* Nb1 O4 V1 (No. 4): PBEsol average volume per atom 10.8 Å³ per atom